Simulation summary

We ran r²SCAN with half a core hole on an O atom (neighbours Zn at 1.89 Å (which has 4 O), Ga at 1.92 Å (4 O), Ga at 2.09 Å (6 O), In at 2.18 Å (6 O)) in non-crystalline InGaZnO4 (defect-free, melt-quenched sample 6, broadened by 1 eV, energy scale aligned to the experimental peak of ZnO) (remark: not checked against measurements; a learned potential made the glass) and found that its peak cross-section of the O K-edge absorption (1st of 4 peaks) is 1.52 Mb, its peak cross-section of the O K-edge absorption (2nd of 4 peaks) is 1.01 Mb, its peak cross-section of the O K-edge absorption (3rd of 4 peaks) is 0.78 Mb and its peak cross-section of the O K-edge absorption (4th of 4 peaks) is 0.46 Mb.
We ran HSE06-D3(BJ)//r²SCAN+rVV10 on the reaction Hf-O-H* + SiCl4 → Hf-O-SiCl3* + HCl (next cycle's ligand exchange; following O-H* + HfCl4 → O-HfCl3* + HCl and then O-HfCl3* + H2O → O-HfCl2(OH)* + HCl and then O-HfCl2(OH)* + H2O → O-HfCl(OH)2* + HCl and then O-HfCl(OH)2* + H2O → O-Hf(OH)3* + HCl; the grafted Hf is bonded to one O and one OH of the surface) on silanol-terminated SiO2(101) in the α-cristobalite structure, α_OH = 4.9 OH/nm² (single silanols only) (A = 1.63 nm² per surface cell) (remark: r2SCAN+rVV10 missed its lab check on barriers) and found that its activation barrier (from an intermediate) is 1.03 eV, its transition-state energy (relative to the separated reactants) is -0.19 eV, its reverse barrier (from an intermediate) is 1.17 eV and its overall barrier (largest rise from any state to a later one, desorption included) is 1.03 eV.